Ir in No. 225, vacancy-trapped hydrogen, vacancies in equilibrium, under 1 bar of H2, if no compound forms
functional: PBEsol on rescaled r2SCAN geometries
remark: not checked against measurements
log10 of the solubility in H atoms per host atom (100 °C): -25.8
log10 of the solubility in H atoms per host atom (400 °C): -15.4
log10 of the solubility in H atoms per host atom (800 °C): -10.6

Mo in Im-3m, H trapped at a vacancy, vacancies in equilibrium, under 1 bar of H2, if no compound forms
functional: r2SCAN+rVV10 on rescaled r2SCAN geometries
remark: not checked against measurements
log10 of the solubility in H atoms per host atom (100 °C): -38.5
log10 of the solubility in H atoms per host atom (400 °C): -22.2
log10 of the solubility in H atoms per host atom (800 °C): -14.6

ZrC in Fm-3m, interstitial H, under 1 bar of H2, if no compound forms
functional: r2SCAN meta-GGA
remark: not checked against measurements
log10 of the solubility in H atoms per host atom (100 °C): -12.3
log10 of the solubility in H atoms per host atom (400 °C): -8.2
log10 of the solubility in H atoms per host atom (800 °C): -6.3

NiSi in No. 62, point defect H_i, under 1 bar of H2, if no compound forms
functional: PBEsol on rescaled r2SCAN geometries
remark: not checked against measurements
log10 of the solubility in H atoms per host atom (100 °C): -14.2
log10 of the solubility in H atoms per host atom (400 °C): -9.5
log10 of the solubility in H atoms per host atom (800 °C): -7.3

Al in No. 225, point defect H_i, under 1 bar of H2, if no compound forms
functional: r2SCAN meta-GGA
log10 of the solubility in H atoms per host atom (100 °C): -14.3
log10 of the solubility in H atoms per host atom (400 °C): -9.2
log10 of the solubility in H atoms per host atom (800 °C): -6.8

MoN in No. 62, point defect H_i, under 1 bar of H2, if no compound forms
functional: RPBE on rescaled r2SCAN geometries
remark: not checked against measurements; the defect's cell may have distorted, which slightly raises its energy
log10 of the solubility in H atoms per host atom (100 °C): -32.5
log10 of the solubility in H atoms per host atom (400 °C): -19.6
log10 of the solubility in H atoms per host atom (800 °C): -13.7

ZrN in Fm-3m, interstitial H, under 1 bar of H2, if no compound forms
functional: r2SCAN+rVV10 on rescaled r2SCAN geometries
remark: not checked against measurements
log10 of the solubility in H atoms per host atom (100 °C): -22.6
log10 of the solubility in H atoms per host atom (400 °C): -14.2
log10 of the solubility in H atoms per host atom (800 °C): -10.3

WN in Pm-3m, interstitial H, under 1 bar of H2, if no compound forms
functional: PBEsol on rescaled r2SCAN geometries
remark: not checked against measurements
log10 of the solubility in H atoms per host atom (400 °C): -2.7
log10 of the solubility in H atoms per host atom (800 °C): -3.1

Al2Cu in No. 140, point defect H_i, under 1 bar of H2, if no compound forms
functional: RPBE on rescaled r2SCAN geometries
remark: not checked against measurements
log10 of the solubility in H atoms per host atom (100 °C): -9.6
log10 of the solubility in H atoms per host atom (400 °C): -6.7
log10 of the solubility in H atoms per host atom (800 °C): -5.3

Zr in No. 194, vacancy-trapped hydrogen, vacancies in equilibrium, under 1 bar of H2, if no compound forms
functional: RPBE on rescaled r2SCAN geometries
remark: not checked against measurements
log10 of the solubility in H atoms per host atom (100 °C): -22.5
log10 of the solubility in H atoms per host atom (400 °C): -13.7
log10 of the solubility in H atoms per host atom (800 °C): -9.6

TiRu in No. 221, point defect H_i, under 1 bar of H2, if no compound forms
functional: r2SCAN+rVV10 on rescaled r2SCAN geometries
remark: not checked against measurements
log10 of the solubility in H atoms per host atom (100 °C): -9.8
log10 of the solubility in H atoms per host atom (400 °C): -6.7
log10 of the solubility in H atoms per host atom (800 °C): -5.2

Pd in No. 225, vacancy-trapped hydrogen, vacancies in equilibrium, under 1 bar of H2, if no compound forms
functional: r2SCAN+rVV10 on rescaled r2SCAN geometries
remark: not checked against measurements; run without spin, though r2SCAN would give the crystal moments
log10 of the solubility in H atoms per host atom (100 °C): -15.5
log10 of the solubility in H atoms per host atom (400 °C): -9.7
log10 of the solubility in H atoms per host atom (800 °C): -7.0